Simulation summary

formula; symmetry; case; experimental value; theory; remark; result
O4TiTl4 (110) surface; P42/n, No. 86; -; -; r²SCAN+rVV10; -; surface energy per unit area 0.3 J m⁻²
MoO3; I-43m; (100) surface; -; r²SCAN+U; -; surface energy per unit area 0.4 J m⁻²
Bi2S4Si; Ccce, No. 68; -; -; r²SCAN+rVV10; -; heat of formation -0.5 eV/atom
Sr2Mg2ON2; R-3m; -; -; DFT-r2SCAN; -; atomic volume 15 Å^3/atom
Mg3Pd20Si6; I4/mmm; -; -; DFT-r2SCAN; -; "density ρ 8.77 g/cm^3; energy relative to competing phases 53 meV atom⁻¹; E_coh per atom 4.58 eV/atom; electronic DOS g(EF) 0.21 per eV per atom"
Na2O2; Cmce; element: Na, temperature: 600, vacancies: 2; -; PET-MAD corrected by r²SCAN, by classical dynamics; the mean slope of a curved Arrhenius plot; activation energy for Na diffusion with 2% Na vacancies from MD with a DFT-corrected potential 0.76 eV
Ca2KO6PdSb; C2/c, No. 15; -; -; r²SCAN+rVV10; -; "surface energy weighted by Wulff facet area fractions 1.03 J m⁻²; largest {hkl} Wulff area fraction 44 %; flatness of the equilibrium crystal habit 1.12; degree of elongation of the equilibrium particle shape 1.41; sphericity (Wulff construction) 0.90; formation energy E_f of 5 nm NPs -2.004 eV/atom"
TiCoGa5; P4/mmm; -; -; DFT-r2SCAN; -; heat of formation -0.3 eV/atom
Al2Fe2Os2TiW (101) surface; I-42d, No. 122; non-spin-polarized; -; DFT-r2SCAN; -; surface energy per unit area 3.4 J m⁻²
Ir5Rh3; P4/mmm, No. 123; -; -; DFT-r2SCAN; -; bulk elastic modulus 341 GPa
Al2Fe4TaTi (210) surface; P4/mmm, No. 123; -; -; DFT-r2SCAN; -; surface energy per unit area 2.4 J m⁻²
AgF4Li; Cmc21, No. 36; -; -; r²SCAN+rVV10; -; atomic volume 12 Å^3/atom
Sc4Ag3Zn3; P4/mmm; (110) surface; -; DFT-r2SCAN; -; workfunction 4.0 eV
strontium pyroantimonate; Fd-3m, No. 227; -; Sr2Sb2O7 (weberite, Imma): band gap 4.0 eV; DFT-HSE06; -; theoretical band-gap energy 0.0 eV
Al3O6V (101) surface; C2, No. 5; -; -; r²SCAN+U; -; surface energy per unit area 1.7 J m⁻²
O3RaTi; R3m, No. 160; -; -; r²SCAN+rVV10; -; "shear modulus of elasticity 40 GPa; Young's modulus (Y) 107 GPa"